Simulation summary

Calculations on a single Co adatom at a B step (with a triangular microfacet) of Rh(111) with transition-state theory on r2SCAN+rVV10 with PBEsol's prefactor (remark: this method missed its lab check on barriers; the slab's magnetism may be an artefact; only a scale, as the barrier is under 3 kT) yield a hop frequency per pathway on the terrace at 400 °C of 1.6e+11 s⁻¹.
Calculations on one adsorbed Cu atom at an A-type step (square microfacet) of Cu(111) with an alternating Cu–Ru step edge with transition-state theory on RPBE with PBEsol's prefactor (remark: the same calculation in r2SCAN+rVV10 missed its lab check on barriers; the added element's arrangement is assumed) yield a hop frequency per pathway on the terrace at 25 °C of 6.6e+10 s⁻¹.
With transition-state theory on PBEsol with r2SCAN+rVV10's prefactor, we obtain for a homoepitaxial Mo adatom at a close-packed step of Mo(110), Ag solute atoms sitting in every other site of the step edge (remark: the same calculation in r2SCAN+rVV10 missed its lab check on barriers; the adatom is metastable, as it's lower once it enters or rearranges the surface; the added element's arrangement is assumed) a hop frequency per pathway on the terrace at 25 °C of 4.4 s⁻¹, a hop frequency per pathway on the terrace at 100 °C of 970 s⁻¹, a hop frequency per pathway on the terrace at 250 °C of 450000 s⁻¹ and a hop frequency per pathway on the terrace at 400 °C of 1.4e+07 s⁻¹.
With transition-state theory on RPBE with PBEsol's prefactor, we obtain for a homoepitaxial Ru adatom at the A step of Ru(0001) (square microfacet, Ge in every third edge site) (remark: the same calculation in r2SCAN+rVV10 missed its lab check on barriers; functionals disagree on its spin; the added element's arrangement is assumed) a hop frequency per pathway on the terrace at 25 °C of 11 s⁻¹, a hop frequency per pathway on the terrace at 100 °C of 2200 s⁻¹, a hop frequency per pathway on the terrace at 250 °C of 950000 s⁻¹ and a hop frequency per pathway on the terrace at 400 °C of 2.7e+07 s⁻¹.